- triclinic AsSe₂S₃F (#1): HSE06+D3(BJ) (remark: doubtful: it relaxed to a cell whose proportions differ from the given one's by over 8%) hole mass (harmonic mean over directions) 0.573 m_e, shear modulus (Hill average) 7.59 GPa, Young's modulus (Hill average) 19.53 GPa, highest zone-centre vibration of the computed cell 561.5 cm⁻¹, energy of mixing from AsS5F and AsSe5F in the P1 structure 18.88 meV/atom, Poisson's ratio (Hill average) 0.287
- hexagonal TiZnO₃: DFT (PBEsol) volume 10.3 Å³ per atom
- tetragonal LiPdSr₂N (#123): DFT-LDA computed band gap 0.00 eV
- cubic Zn₃BeTe₄ (#215), biaxially strained by +1.5% in the (001) plane: HSE06 hybrid DFT computed smallest direct gap 2.551 eV
- orthorhombic ZnCaO₂ (#62): PET-OMAD-S (machine-learned potential) volume 11.7 Å³ per atom
- Sn3C3Si2 (P3m1): MACE-MPA-0 (machine-learned potential) (remark: without LO-TO splitting) highest zone-center phonon frequency 536 cm⁻¹
- orthorhombic CdCu₂GeS₂Se₂ (#42), biaxially strained by -3.6% in the (001) plane: CAM-B3LYP lowest optical phonon at the zone centre (negative if imaginary) 61.35 cm⁻¹
- cubic AlNiMoTi (#216): optB88-vdW (remark: without LO-TO splitting) highest zone-center phonon frequency 307 cm⁻¹